Task: estimate the r2SCAN result for H interstitial near the amorphous La2O3/amorphous SiO2 interface (3.5 Å from interface 2 in a-SiO2, bonded to 1 O for q = +1 and to 1 Si for q = -1) (remark: one site in one model; includes a wider rearrangement of the stack; its depth differs with its charge; the same calculation in HSE06 missed its lab check).
Answer: (+1/-1) charge transition level above the a-La2O3 VBM 2.46 eV